Simulation summary

## ScZr₂Fe (Pnma), (001) surface, 8.5 Å film
HSE03 results
work function: 3.51 eV

## SrRu₂IrGa₄ (R3̄m), neutral strontium vacancy (V_Sr), 32-atom cell, from the pure elements
PBEsol results
formation energy: 3.41 eV

## LaPd₂Ga (R3̄m)
PBEsol results
volume: 20.1 Å³ per atom

## cubic perovskite BaMoO₃ (Pm3̄m), lanthanum dopant on a barium site (La_Ba), 1 in 8
r2SCAN-L results
density of states within about 0.4 eV of the Fermi level: 0.431 states/eV per atom

## CuAg3Zn2Ge2Se8 (C2)
PBEsol results
volume: 23.6 Å³ per atom

## HfCoGe (Pnma)
SevenNet-0 (machine-learned potential) results
volume: 15.3 Å³ per atom

## PtIn₂, slab cut parallel to the (101) plane, about 11 Å thick, with Al for the outermost In
HSE06 results
computed band gap: 0.00 eV

## Fe₂TiO₅ (C2/c)
N12 results
largest spin moment on one atom: 3.489 μB

## V₃S₄ (C2/m), (110) surface, 15.3 Å film
PBEsol results
remark: not the ground state
work function: 4.87 eV

## AuO (C2/c)
mBEEF results
computed band gap: 0.00 eV

## La₂IrGe₃ (P6/mmm), ruthenium dopant on an iridium site (Ru_Ir), 1 in 4
HSE06 results
substitution energy: 0.94 eV

## TiNb₃Co₇Cu (R3m), silver dopant on a copper site (Ag_Cu), 1 in 4
HSE12s results
density of states within about 0.4 eV of the Fermi level: 0.535 states/eV per atom

## Fe6Pt5Ni (Immm), (001) surface, 5.6 Å film
PBEsol results
work function: 5.10 eV

## La₃InSn₃ (C2/m)
HSE06 results
remark: doubtful: it includes the strain energy of another functional's geometry
formation energy: -0.83 eV per atom

## ordered Ba₀.₅Sr₁.₅Zn (P4mm), (110) surface, 11.1 Å film
r²SCAN results
remark: doubtful
density of states within about 0.2 eV of the Fermi level: 1.043 states/eV per atom

## ScW (P4/nmm), (110) surface, 9.1 Å film
r²SCAN results
work function: 3.90 eV